Calculated properties

MoVTe4 (P-3m1)
functional: PBEsol+SOC
net magnetic moment μ: 0.1 μ_B/atom

TaSe₂ (R3m), at 6 GPa
functional: r²SCAN+D3(BJ)
bulk modulus B: 87 GPa
experiment: TaSe2 (phase not stated) at ambient pressure: bulk modulus 44 GPa

GaIn₃TeSe₃ (R3m), -1.6% uniaxial strain along [11-20]
functional: r²SCAN+D3(BJ)
energy relative to the unstrained structure: 1.550 meV per atom
uniaxial stress (+ tensile, − compressive): -1.021 GPa

FeLa₂LiO₆ (R3̄), +1.5% uniaxial strain along [0001], other dimensions held
functional: LDA+U
remark: not the ground state
net magnetic moment μ: 0.3 μ_B/atom